Calculated properties

formula & space group & system & method & remark & result \\
\hline
V_O in a-Ga-Zn-O (Ga:Zn = 1:5) & - & sample #5 (150 atoms), Fermi level at the CBM, relative to ½O$_2$ & HISS & a learned potential made the glass; not checked against measurements & sum of the lowest formation energy and the long-range migration barrier, charge +2 5.68 eV \\
YAl$_2$ & No. 227 & antisite mixing between the sublattices, long-range atomic order 0.76, ordered limit 1, random limit 0 & DFT (PBEsol) & - & RMS atomic displacement from lattice sites 0.21 Å; largest principal strain against the perfect crystal at equal volume (in any cell, uncertain by up to 2 points) 1.0 % \\
low-density non-crystalline InGaZnO$_4$ (mass density 5.53 g/cm³) & - & O atom (bonded to 3 In and 1 Zn at 2.04 to 2.28 Å), quenched structure 4, no defects & r2SCAN with semicore states & such values missed their lab check; a learned potential made the glass & ¹⁷O quadrupolar coupling constant C_Q 3.49 MHz \\
monoclinic HfO$_2$ & - & Rh-on-Hf substitution, total magnetic moment 0 μB for q = -1 and 1 μB for q = -2 & DD-r2SCAN & the host also self-traps holes; such barriers missed their lab check, and real ones can be far lower & classical h⁺ capture barrier (CCD curve crossing, q$_{initial}$ = -2) 2.26 eV; activation barrier for capture of a hole at charge -2, Marcus model 1.71 eV \\
α-cristobalite SiO$_2$(101) surface with 4.9 single silanol groups per nm² & - & N atom (in C10H29N4Ta; bonded to H, 2 C and Ta; donating an H bond to O; one of 2 alike) of reacted Ta(NtBu)(NMe2)3 (turned into C10H29N4Ta (with H2 from the slab, on O)), adsorption density 0.61 nm⁻² & r2SCAN+rVV10 & other products may be lower & N-H bond distance 1.05 Å; N-C bond distance 1.48 Å; N-Ta bond distance 2.27 Å; donated H-bond length (H···O) 1.80 Å; height z (z = 0 at the top heavy atom of the adsorbate-free surface) 1.5 Å \\
Ge (Fd-3m) doped with 1.85 at.% substitutional As (8.1×10²⁰ cm⁻³) & - & periodic dopants in the neutral charge state, undoped r2SCAN lattice vectors, spin-orbit effects omitted, bottom of the conduction band taken at L & TASK on r2SCAN geometries & not checked against measurements & VBM shift upon doping, with host-core alignment -0.071 eV; Bloch spectral weight of the VB edge 99 %; As share of the VB edge 1.5 %; CBM energy of the doped crystal relative to the pristine CBM, after alignment at the host cores -0.139 eV; remaining spectral weight at the bottom of the conduction band 91 %; arsenic character of the conduction band edge 5.3 % \\
TiSi & Pnma & B migration by the interstitial mechanism, in the slowest direction, along [001] & r2SCAN+rVV10 + harmonic transition-state theory on rescaled r2SCAN geometries and vibrations & not checked against measurements; most of the impurity would be trapped at vacancies, so a measured diffusivity would be lower & log10 of the diffusion coefficient in m²/s at 100 °C -33.6; log10 of the diffusion coefficient in m²/s at 400 °C -21.2; log10 of the diffusion coefficient in m²/s at 800 °C -15.5; Arrhenius activation energy E$_a$ of diffusion at 400 °C 2.05 eV; log₁₀[D₀/(m² s⁻¹)] at 400 °C -5.9 \\
Si(100)-(2×1) surface made up of H–Si–Si–NH$_2$ dimers with all NH$_2$ groups on one side of the row & - & band of the Si-N stretch of NH2 bonded to Hf and Si (one mode per cell) at the reacting site after the step N-H* + HfCl4 → N-HfCl3* + HCl, cell covering 1.2 square nanometres & DFT (PBEsol) & the product may have lower forms & average length of the bonds undergoing the stretching vibration 1.837 Å \\
H-terminated Ge(110) (one H per surface Ge atom) & - & etch step (*Ge)(*GeH)2GeH + HCl(g) → (*Ge)(*GeH)GeHCl + *GeH2 (HCl breaking the Ge-Ge chain bond), computational cell spanning 1.36 nm² in the surface plane & transition-state theory on HSE06-D3(BJ)//r2SCAN+rVV10 with a ωB97M-V cluster correction & r2SCAN+rVV10 missed its lab check on barriers & log10 reaction rate (s⁻¹ per free site, from gas, 1 Torr, 25 °C) -30.4; log10 reaction rate (s⁻¹ per free site, from gas, 1 Torr, 250 °C) -15.8; log10 reaction rate (s⁻¹ per free site, from gas, 1 Torr, 600 °C) -7.9; log10 of the rate constant in s⁻¹ for reaction from the adsorbed state at 25 °C -23.4 \\
Fe-atom loss from Fe(PF$_3$)⁻ to give PF$_3$⁻ in the gas phase & - & - & ωB97M-V//ωB97X-D3(BJ) & not checked against measurements & dissociation energy (T = 0 K) 1.21 eV \\
SiCl3I adsorbed on Si-terminated tetragonal WSi2(112) & - & - & optB88-vdW//rev-vdW-DF2 & the same calculation in rev-vdW-DF2 missed its lab check on binding energies & harmonic free energy of adsorption at 10 Pa and 200 °C 0.65 eV; harmonic free energy of adsorption at 10 Pa and 300 °C 0.90 eV; harmonic free energy of adsorption at 10 Pa and 400 °C 1.15 eV \\
the gas-phase reaction AlH2(Me-amd) → AlH2(CH3NC(CH3)NCH2) + H & - & Me-amd: N,N'-dimethylacetamidinate & a collision-limit estimate on ωB97M-V//PBE0-D3(BJ) with Lindemann falloff & not checked against measurements & lg(k$_{upper}$ / s⁻¹) at 300 °C, 100 Pa of N$_2$ -17.0 \\
gaseous CH3C(CH3)O & - & 10 Pa mixed with 100 Pa of N$_2$ & unimolecular rate theory on ωB97M-V//PBE0-D3(BJ) & this method missed its lab check on main-group rates; faster routes may be missing & upper bound on the total one-step unimolecular decomposition rate constant, as log10(k/s⁻¹), at 100 °C -30.7; upper bound on the total one-step unimolecular decomposition rate constant, as log10(k/s⁻¹), at 200 °C -20.2; upper bound on the total one-step unimolecular decomposition rate constant, as log10(k/s⁻¹), at 300 °C -13.4; upper bound on the total one-step unimolecular decomposition rate constant, as log10(k/s⁻¹), at 400 °C -8.7; T at which k$_{uni}$,max = 0.01 s⁻¹ (upper bound, all one-step unimolecular decomposition channels) 645 °C \\
alpha-Al2O3 & R-3c & C on Al's site, charge +1, C relaxed off the site, no free-carrier scattering, 1e20 defects/cm³ & HSE06 (partly with r2SCAN force constants) + T-matrix and Boltzmann transport & the same calculation in r2SCAN missed its lab check on dopants that give free carriers; the defect's scattering is probably a little low & mean defect-induced phonon scattering rate at 2 THz 1.6 ns⁻¹; mean defect-induced phonon scattering rate at 3 THz 8.2 ns⁻¹; mean defect-induced phonon scattering rate at 4 THz 26 ns⁻¹; mean defect-induced phonon scattering rate at 6 THz 180 ns⁻¹; mean defect-induced phonon scattering rate at 8 THz 200 ns⁻¹; mean defect-induced phonon scattering rate at 12 THz 220 ns⁻¹ \\
B-O bond-breaking reaction in wet etching of borosilicate glass (modeled as a B(OH)F-OSi(OH)$_3$ cluster) by aqueous HF & - & microsolvated by 3 extra waters, 1 mol/L etchant, associative route & PBE0-D3(BJ)/SMD//B3LYP-D4 & this method missed its lab check & ΔG of the reactant complex vs. separated reactants (25 °C) 15.4 kJ mol⁻¹; relative Gibbs energy of TS1 (B-F bond forming and H transfer, 25 °C, separated reactants taken as zero) 35.3 kJ mol⁻¹; G$_{rel}$ of the 1st intermediate (adduct, T = 25 °C, referenced to separated reactants) -10.5 kJ mol⁻¹; relative Gibbs energy of the adduct INT2 (25 °C, separated reactants as zero) 10.2 kJ mol⁻¹; G$_{rel}$ of the 3rd TS (B-O bond-breaking step, T = 25 °C, zero at isolated reactants) 31.0 kJ mol⁻¹; G(product complex) − G(separated reactants) at 25 °C 0.0 kJ mol⁻¹ \\
bare Ru(0001) & - & reaction [C4H9S]* + Hf(OiPr)4 → OiPr* + [C4H9S]Hf(OiPr)3 (Hf(OiPr)4 = tetraisopropoxohafnium) at a full inhibitor layer of butanethiol (bound by BuSH → C4H9S* + ½ H2; 5.7 per nm²), less one molecule per cell,, 1.57 nm² cell, gas at 10 Pa & transition-state theory on r2SCAN+rVV10 & not checked against measurements; a structure isn't fully relaxed; from a constrained structure, not a true saddle; the final products' energy is unknown; with estimated vibrations & common logarithm of the net per-site reaction rate in s⁻¹ at 150 °C, competition from other reactions ignored -54.0; common logarithm of the net per-site reaction rate in s⁻¹ at 250 °C, competition from other reactions ignored -44.6; common logarithm of the net per-site reaction rate in s⁻¹ at 350 °C, competition from other reactions ignored -38.2 \\
β-Si$_3$N$_4$(0001) terminated with 6.0 NH$_2$ and 6.0 NH groups per nm² & - & reaction N-Hf(NEtMe)3* + NH3 + NH3 → N-Hf(NH2)(NEtMe)2* + HNEtMe + NH3 (co-reactant's ligand exchange; following N-H* + Hf(NEtMe)4 → N-Hf(NEtMe)3* + HNEtMe; the grafted Hf is bonded to one NH and one NH2 of the surface), cell cross-section 1.50 nm² parallel to the surface & rev-vdW-DF2//r2SCAN+rVV10 & r2SCAN+rVV10 missed its lab check on barriers & energy barrier measured from the adsorbed state 0.92 eV; apparent activation energy (TS relative to the separated reactants) 0.10 eV; E$_b$,rev referenced to the adsorbed products 0.49 eV; maximum uphill energy along the full pathway through desorption, from any state to any later one 1.04 eV \\
ordered Hf$_{0.5}$Zr$_{0.5}$O$_2$ & No. 7 & complex of a Ta-on-Hf substitution and the H interstitial, polar orthorhombic phase, Hf and Zr in alternate (001) planes, charge 0, C1 symmetry, atom: the defect's H, with 1 Ta, 5 O and 1 Zr as neighbours & r2SCAN meta-GGA & - & Einstein frequency along the stiffest axis (all other atoms fixed) 1770 cm^-1; middle principal Einstein frequency of the atom with the rest of the lattice held fixed 1235 cm^-1; single-atom vibrational frequency in the softest direction with all other atoms frozen 1162 cm^-1 \\
freestanding (101)-oriented tetragonal HfO$_2$ (P42/nmc) thin film with a thickness of 6 cation layers & - & indexed on a 3.6 × 3.6 × 5.2 Å cell, 1×2 cell, bare, doped with 2 Y for Hf and 1 O vacancy per 89 Å² cell, dopants in the outermost cation layer & r2SCAN+rVV10 & not checked against measurements; the doped film is only metastable & mean effective coordination number (ECoN) of Y 5.95; mean distance from Y to its bonded neighbours 2.302 Å; avg. Y partial charge (Bader) 2.25 e; distance between the two closest Y atoms 3.50 Å; minimum distance r$_{min}$ from Y to the O vacancy site 4.21 Å; mean bond-vector change far from the dopant atoms 0.13 Å \\
pair of neutral Ar and I atoms in vacuum & - & for the lowest-energy unrestricted determinant found & scalar-relativistic LDA & unlike r2SCAN's & N↑ − N↓ at 0.6 Å separation 1 \\
gaseous SnH2(NH2) & - & name: amidodihydridotin & binary-encounter-Bethe (BEB) theory on Hartree-Fock orbitals with an ωB97M-V threshold & not checked against measurements & peak total electron-impact ionisation cross-section 7.61 Å²; incident electron energy at maximum ionization cross section 62 eV \\
Cu at the symmetric Σ7 [$\bar{1}$11] tilt grain boundary on the (321) plane in bcc Mo & - & areal solute density 1/0.93 nm⁻² & r2SCAN meta-GGA & not checked against measurements & E$_{seg}$^FS (substitutional site in bulk Mo → most stable site on either fracture surface, negative = bound) -1.31 eV \\
electron-attachment-induced fragmentation of vapor-phase MoCl$_4$Br into MoCl$_4$⁻ and neutral Br & - & - & B2GP-PLYP-D3(BJ)//ωB97X-D3(BJ) & not checked against measurements & 0 K thermochemical threshold energy -1.16 eV \\
gaseous Ni(OMe)2 & - & name: dimethoxonickel & r2SCAN-D4//ωB97X-D3(BJ) & not checked against measurements; a ground state's spin is unsure & adiabatic ionization energy (AIE) 8.58 eV \\